Crystal  Symmetry  System  Functional  Remark  Dissolution energy of Ru with bulk Ru and N2 as reference states [eV]
tetragonal Ta4N3  I4/mmm  Ru_N defect, B1-derived structure with ordered vacancies, energetically preferred inequivalent site  optB86b-vdW on r2SCAN geometries  not checked against measurements  7.80